DFT results

crystal & space group & system & method & result \\
\hline
Ti2CSn MAX phase & P63/mmc & +2% uniaxial strain along [0001], other dimensions held & DFT (PBEsol) & mean distance to the nearest neighbour 2.340 Å; shortest distance from Ti to its first shell of neighbours 2.128 Å; longest distance from Ti to its first shell of neighbours 2.128 Å \\
lithium antimonide Li3Sb & Fm-3m, no. 225 & +1.6% uniaxial deformation along [110], cell otherwise fixed & DFT (PBEsol) & mean distance to the nearest neighbour 2.810 Å; shortest distance from Sb to its first shell of neighbours 2.809 Å; longest distance from Sb to its first shell of neighbours 2.842 Å \\